DFT results

formula  case  theory  remark  molecular adsorption energy (negative if bound) [eV]
amorphous HfO2 with 6.7 OH per nm²  trimethylgallium adsorbed on a full inhibitor layer of aniline (bound by aniline + OH* → C6H6N* + H2O; 4.2 per nm²), less one molecule per cell,, 1.19 nm² cell  r2SCAN+rVV10  not checked against measurements; one patch of a glass that a learned potential made  -0.70